With rev-vdW-DF2, we obtain for Ru(cyclo[C(CH2)CHCHCHCH])(MeCp) adsorbed on Ru(0001) a minimum Ru-Ru bond length between adsorbate and surface of 2.56 Å, a shortest interfacial C–Ru bond, adsorbate C to surface Ru of 2.14 Å, a r_max(C–C), adsorbate-internal bonds of 1.50 Å, a longest Ru–C bond in the adsorbed species of 2.32 Å, an internal Ru-H bond length of the adsorbate of 1.85 Å and an internal C-H bond length of the adsorbate of 1.16 Å.